With rev-vdW-DF2, we obtain for adsorbed Co(CO)₃(NO) on the silicon-terminated (111) surface of CoSi₂ already bearing 3.6 CO per square nanometer (1.12 nm² cell) a shortest interfacial Co–Si bond, adsorbate Co to surface Si of 2.65 angstrom, a shortest bond between an Co atom of the adsorbate and an Co atom of the surface of 2.79 angstrom, a shortest interfacial N–Si bond, adsorbate N to surface Si of 1.83 angstrom, a length of the longest C-O bond within the adsorbed species of 1.15 angstrom and a Co–N bond distance in the adsorbate of 1.96 angstrom.